Q: What does r2SCAN with spin–orbit coupling give for hexagonal Sc$_2$Fe$_6$Ge$_3$ (space group P$\bar{6}$2m, hexagonal)?
A: The magnetocrystalline anisotropy K is 0.21 MJ/m³ and the magnetocrystalline anisotropy (MCA) is 0.035 meV per magnetic atom.

Q: What does DFT-r2SCAN give for tetragonal MgIrGa (space group I4mm, tetragonal)?
A: The E above hull is 89 meV atom⁻¹.